DFT results

At the r2SCAN level, CaCu2SiSe4 [I-42m, no. 121] shows an enthalpy of formation of -0.80 eV/atom.

At the r2SCAN level, Y4TiAl5 [P4/mmm] shows an enthalpy of formation of -0.42 eV/atom.

According to PBEsol, Ca2LaY [P4mm, no. 99] has an enthalpy of formation of 0.05 eV/atom.

As measured, NaHSe (phase not stated) has a formation enthalpy of -27.8 kcal/mol (298 K). According to HSE06, NaHSe [P2_1/m, no. 11] has an enthalpy of formation of -0.66 eV/atom.

At the r2SCAN+SOC level, VTa2NbC4 [Cmmm, no. 65] (remark: doubtful: it includes the strain energy of another functional's geometry) shows an enthalpy of formation of -0.67 eV/atom.

According to PBEsol, Ti3C2Si [P6_3/mmc, no. 194] has an enthalpy of formation of -0.93 eV/atom.

According to PBEsol, PbSnSeTe [Pmm2, no. 25] has an enthalpy of formation of -0.40 eV/atom.

According to r2SCAN, ScZn2BiO6 [R3, no. 146] has an enthalpy of formation of -1.92 eV/atom.